At the RPBE ΔSCF on r2SCAN+rVV10 geometries level, an O atom (in HO2; bonded to O, and to Ti of the surface) of reacted O3 (split into HO2 (with H from the slab, on Ti) and O (on Ti)) on fully NH-covered TiN(111), with NH on the N sites that continue the bulk lattice (coverage 1.08 per nm²) (remark: not checked against measurements; an idealized termination; other products may be lower) shows a core-level O 1s binding-energy shift (relative to O bonded to 2 O in gaseous O3, after adding the adsorbate-free surface's work function) of -13.79 eV.

At the RPBE ΔSCF on r2SCAN+rVV10 geometries level, an O atom (bonded to 3 Ir of the surface) of the adsorbed product of the step RuO4 → RuO3* + O* on clean Ir(111) (coverage 0.98 per nm²) (remark: not checked against measurements; the product may have lower forms) shows a ΔBE(O 1s) vs. O bonded to Ru in RuO4(g) (adsorbate-free surface work function Φ added) of -3.57 eV.

At the r2SCAN ΔSCF on HSE06 geometries level, an O atom (bonded to 3 In at 2.06 to 2.28 Å; 3.4 Å from the defect's centre; 5.4 Å into the amorphous In2O3 from the interface) at Al on In's site with added H (charge +1; 3.5 Å into the amorphous In2O3 from the interface) in a stack of amorphous HfO2 on amorphous In2O3 (remark: atoms' shifts narrowly missed their lab check; one small model of the interface; includes a wider rearrangement of the stack) shows an O 1s core-level shift relative to the same atom in the defect-free structure of 0.32 eV.

According to r2SCAN ΔSCF, the hafnium–vacancy complex (Hf(Ge)–V(O)) in alpha-quartz germanium(IV) oxide (space group P3_121, trigonal) (charge +2, atom: O with 3 Ge at 1.87 to 1.93 Å, 1.9 Å from the defect) (remark: such values missed their lab check) has an O 1s core-level binding energy shift from the defect-free crystal of 2.38 eV, an O 1s BE shift due to initial-state effects, relative to the perfect lattice of 2.69 eV and a core-hole screening component of the oxygen 1s XPS chemical shift vs. the defect-free crystal of -0.31 eV.

At the HSE06 ΔSCF on r2SCAN geometries level, an O atom (neighbours Zn at 1.94 Å (which has 4 O), Ga at 1.95 Å (5 O), Zn at 2.00 Å (5 O), Zn at 2.06 Å (5 O)) in amorphous Ga-Zn-O with Ga:Zn = 1:2 (defect-free, quenched sample 3) (remark: not checked against measurements; a learned potential made the glass) shows an O 1s chemical shift in binding energy, referenced to the average of all O sites in the defect-free film of -0.56 eV.

At the r2SCAN ΔSCF level, an O atom (neighbours Ga at 1.95 Å (which has 4 O), Zn at 2.07 Å (3 O), Zn at 2.09 Å (5 O), In at 2.11 Å (4 O); 2.42 Å from the defect) at an O vacancy (charge 0; the missing O was bonded to 1 In, 1 Ga and 1 Zn; nearest metals Ga at 1.6 Å, Zn at 1.8 Å, In at 2.5 Å, Zn at 3.2 Å and Ga at 3.3 Å) in amorphous In-Ga-Zn oxide (In:Ga:Zn = 1:2:1) (remark: not checked against measurements; a learned potential made the glass) shows an O 1s chemical shift in binding energy, referenced to the average of all O sites in the defect-free film of 0.15 eV.

According to HSE06 ΔSCF, an O atom (bonded to 2 Al at 1.71 to 1.77 Å with an angle of 111°; 4.7 Å from the defect's centre; 3.1 Å into the amorphous Al2O3 from the interface at the Si face (0001) of 4H-SiC) at interstitial H (charge -1; 2.9 Å into the amorphous Al2O3 from the interface at the Si face (0001) of 4H-SiC) in a stack of 4H-SiC(0001) with an overlayer of Al2O3 (remark: atoms' shifts narrowly missed their lab check; one small model of the interface; includes a wider rearrangement of the stack) has an O 1s core-level shift relative to the same atom in the defect-free structure of -0.73 eV.

At the HSE06 ΔSCF level, an O atom (bonded to 1 Mg at 2.10 Å and 3 In at 2.10 to 2.23 Å; bonded to the added Mg; 2.4 Å into the bixbyite In2O3 from the interface) at Mg on In's site with added H (charge 0; 3.8 Å into the bixbyite In2O3 from the interface) in a stack of amorphous Al2O3 on bixbyite In2O3(001) (remark: atoms' shifts narrowly missed their lab check; one small model of the interface) shows an O 1s core-level shift relative to the same atom in the defect-free structure of -0.30 eV.

According to r2SCAN ΔSCF, N on O's site next to Nb on Zr's site in monoclinic ZrO2 (space group P21/c) (charge 0, on the O site with 4 Zr at 2.15 to 2.27 Å, atom: O with 1 Nb at 1.97 Å and 2 Zr at 2.14 to 2.21 Å, 2.0 Å from the defect) (remark: such values missed their lab check) has a ΔEB(O 1s) relative to the same site in the perfect lattice of 0.20 eV, an O 1s XPS chemical shift vs. the mean of all oxygen sites in the defect-free crystal of -0.02 eV, an initial-state term of ΔEB(O 1s) (defective minus perfect crystal, same site) of 0.38 eV and a final-state contribution to the O 1s core-level shift relative to the same site in the perfect crystal of -0.18 eV.

According to HSE06 ΔSCF on r2SCAN geometries, the yttrium–hydrogen complex (Y(Hf)–H(i)) in ordered Hf0.5Zr0.5O2 (space group Pc, monoclinic) (polar orthorhombic phase, Hf and Zr in alternate (001) planes, charge -2, atom: O with 2 Zr at 2.08 to 2.32 Å, 1 Hf at 2.18 Å, 1 Y at 2.23 Å and 2 O at 2.42 to 2.44 Å, 2.2 Å from the defect) (remark: such values missed their lab check) has a ΔEB(O 1s) relative to the same site in the perfect lattice of -0.43 eV and an O 1s XPS chemical shift vs. the mean of all oxygen sites in the defect-free crystal of -0.67 eV.

At the HSE06 ΔSCF level, an O atom (bonded to 4 Hf at 2.13 to 2.30 Å; 3.4 Å from the defect's centre; 1.4 Å into the amorphous HfO2 from the interface) at interstitial H (charge +1; 1.9 Å into the amorphous HfO2 from the interface) in a stack of amorphous HfO2 on amorphous Al2O3 (remark: atoms' shifts narrowly missed their lab check; one small model of the interface; includes a wider rearrangement of the stack) shows a ΔBE(O 1s) vs. the interior mean of defect-free amorphous HfO2 of 0.94 eV.

According to r2SCAN ΔSCF on HSE06 geometries, an O atom (bonded to 1 C at 1.34 Å and 1 Si at 1.64 Å with an angle of 139°; bonded to the added C; 1.3 Å into the amorphous SiO2 from the interface) at interstitial C (charge -1; spin moment 1 μB; 1.2 Å into the amorphous SiO2 from the interface) in a stack of 4H-SiC(1-100) with an overlayer of SiO2 (remark: atoms' shifts narrowly missed their lab check; one small model of the interface; the mean of any spin-split line) has a ΔBE(O 1s) vs. the interior mean of defect-free amorphous SiO2 of -0.80 eV.

According to PBEsol ΔSCF on HSE06 geometries, an O atom (bonded to 2 Si at 1.62 to 1.64 Å with an angle of 140°; 2.6 Å from the defect's centre; 5.1 Å into the amorphous SiO2 from the other interface) at an O vacancy (charge 0; 5.6 Å into the amorphous SiO2 from the interface) in a stack of SiO2 on Si(111) (remark: atoms' shifts narrowly missed their lab check; one small model of the interface) has an O 1s core-level shift relative to the same atom in the defect-free structure of -0.33 eV, a ΔEB^initial(O 1s) vs. the same atom without the defect of -0.09 eV and a core-hole screening contribution to the O 1s shift with respect to the same atom in the absence of the defect of -0.24 eV.

According to r2SCAN ΔSCF on HSE06 geometries, an O atom (bonded to 3 Hf at 2.05 to 2.19 Å; 5.4 Å from the defect's centre; 4.1 Å into the amorphous HfO2 from the interface) at an O vacancy with added 2 F (charge 0; 0.8 Å into the amorphous HfO2 from the interface) in a stack of amorphous InGaZnO4 with an amorphous HfO2 overlayer (remark: atoms' shifts narrowly missed their lab check; one small model of the interface; includes a wider rearrangement of the stack; atoms move off their sites) has a ΔBE(O 1s) vs. the interior mean of defect-free amorphous HfO2 of -0.52 eV.

According to r2SCAN ΔSCF on HSE06 geometries, an O atom (bonded to 3 Al at 1.77 to 1.87 Å; 2.7 Å from the defect's centre; 2.2 Å into the amorphous Al2O3 from the interface) at an O vacancy with added F (charge +1; 0.9 Å into the amorphous Al2O3 from the interface) in a stack of Al2O3/As-terminated In0.5Ga0.5As(001) (remark: atoms' shifts narrowly missed their lab check; one small model of the interface; the alloy is an ordered stand-in) has a ΔBE(O 1s) vs. the interior mean of defect-free amorphous Al2O3 of 0.92 eV.

At the HSE06 ΔSCF on r2SCAN geometries level, an O atom (neighbours In at 2.15 Å (which has 5 O), In at 2.16 Å (6 O), In at 2.18 Å (6 O), In at 2.42 Å (5 O); 2.75 Å from the defect) at an O vacancy (charge 0; the missing O was bonded to 4 In; nearest metals In at 1.8 Å, In at 1.9 Å, In at 2.2 Å, In at 2.9 Å and In at 3.5 Å) in In2O3 in the amorphous state (remark: not checked against measurements; a learned potential made the glass; it may ionize in a larger cell) shows an O 1s chemical shift in binding energy, referenced to the average of all O sites in the defect-free film of -0.06 eV.